First-principles data

Calculations on MoVC in P3m1 (in the TaVC lattice) with DFT (r2SCAN) yield a density of states within about 0.2 eV of the Fermi level of 0.527 states/eV per atom and a mean Fermi velocity of 4.457 10⁵ m/s.
With LAK, we obtain for MoTaC$_{2}$ in P-3m1 a density of states within about 0.2 eV of the Fermi level of 0.585 states/eV per atom and a mean Fermi velocity of 3.856 10⁵ m/s.
With DFT (LDA), we obtain for ordered Cd$_{0.75}$Zn$_{0.25}$S in P3m1 (+2.4% biaxial strain parallel to (0001), zero out-of-plane strain) a mean distance to the nearest neighbour of 2.448 Å, a shortest distance from S to its first shell of neighbours of 2.314 Å and a longest distance from S to its first shell of neighbours of 2.521 Å.
Calculations on hexagonal close-packed lead with PET-OMat-S (machine-learned potential) yield an energy relative to the fcc structure of 8.99 meV/atom.
With MACE-MPA-0 (machine-learned potential), we obtain for ferric vanadate in Cmmm a shear modulus (Hill average) of 77.64 GPa, a Young's modulus (Hill average) of 201.4 GPa, a Poisson's ratio (Hill average) of 0.297, a longitudinal speed of sound in a polycrystal of 7.743 km/s, a transverse speed of sound in a polycrystal of 4.162 km/s and an elastic Debye temperature of 630.9 K.
With DFT (LDA), we obtain for In$_{4}$AsN$_{3}$ in P-43m a volume of 17.9 Å³/atom.
Calculations on dinickel germanide in P6$_{3}$/mmc with DFT-PBEsol yield a volume of 11.4 Å³/atom.
With DFT-PBEsol, we obtain for sodium germanate in Cmc2$_{1}$ (P = 10 GPa) an electron effective mass of 0.42 m_e.
With DFT-PBEsol, we obtain for Sn3CO8 in Cmmm a density of 6.465 g/cm³, a mean distance to the nearest neighbour of 1.840 Å, a lattice constant a of 6.482 Å, a lattice constant b of 6.592 Å, a lattice constant c of 5.964 Å and a mean distance from the Sn site to its 6 nearest neighbours of 2.062 Å.
With hybrid DFT (HSE06), we obtain for Li$_{2}$SbNbO$_{6}$ in R3 a calculated band gap of 4.08 eV.
With revPBE, we obtain for LaScHf$_{2}$O$_{7}$ in C2/c (ordering with C2 symmetry, 33% of pairs unlike) a volume of 16.9 Å³/atom.
With PBE+D3(BJ), we obtain for ordered VSe$_{1.5}$Te$_{0.5}$ in Pmn2$_{1}$ (in the Mo$_{2}$Se$_{3}$Te lattice) a calculated band gap of 0.00 eV.
With DFT-PBEsol, we obtain for Ni2GeSi in Pmc21 (+1% biaxial strain in the (010) plane) a longest distance from Ge to its first shell of neighbours of 2.431 Å and a strain normal to the (010) plane of -1.133 %.
Calculations on Ba3Zr2SnO9 in P4/mmm with MACE-MPA-0 (machine-learned potential) (remark: without LO-TO splitting) yield a highest zone-center phonon of 702 cm-1.
With Buckingham (force field), we obtain for brookite (titanium dioxide) (+1% biaxial strain parallel to (001), zero out-of-plane strain) an energy relative to the unstrained cell of 2.794 meV/atom and a mean in-plane stress, positive in tension of 4.178 GPa.
Calculations on magnesium titanate in I4/mcm with DFT-PBE yield a density of 3.767 g/cm³, a mean distance to the nearest neighbour of 1.995 Å, a lattice constant a of 5.306 Å, a lattice constant c of 7.527 Å and a mean distance from the Ti site to its 6 nearest neighbours of 1.944 Å. In the lab, MgTiO3 (hexagonal, R-3) shows a density of 3.85 g/cm³ (298 K).
With DFT-PBEsol, we obtain for Mg$_{6}$CdZnO$_{8}$ in P4/mmm (-1% strain applied along the [001] axis) a lattice constant a of 4.337 Å, a lattice constant c of 8.495 Å, a density of 4.692 g/cm³, a mean distance to the nearest neighbour of 2.089 Å, a shortest distance from O to its first shell of neighbours of 1.997 Å and a longest distance from O to its first shell of neighbours of 2.251 Å.
With HSE06@PBE, we obtain for a sheet of Mo2SeS3 a calculated smallest direct gap of 2.098 eV.
With DFT (LDA), we obtain for a two-dimensional crystal of ZnSc$_{2}$S$_{4}$ (remark: doubtful) a density of states within about 0.2 eV of the Fermi level of 0.349 states/eV per atom.
With DFT-PBEsol, we obtain for MgZnSc4O8 in F-43m a hole mass (harmonic mean over directions) of 1.060 m_e.
Calculations on K2AgTiF6 in Fm-3m with DFT-PBEsol (remark: doubtful: the cells may be in different spin or electronic states, so their differences needn't come from the stated change) yield a formation energy of -2.62 eV/atom.
Calculations on In$_{2}$GaAlO$_{6}$ in P-6m2 (+2% equibiaxial strain in (0001)) with GW (G0W0 from PBE) yield a calculated smallest direct gap of 3.146 eV.
Calculations on TiWO5 in Amm2 with DFT (LDA) yield a density of states within about 0.2 eV of the Fermi level of 0.106 states/eV per atom.
Calculations on Li$_{2}$ZnCdP$_{2}$ in P-4m2 (+2% uniaxial deformation along [100], cell otherwise fixed) with CHGNet 0.3.0 (machine-learned potential) yield a lowest optical phonon at the zone centre (negative if imaginary) of 54.09 cm⁻¹.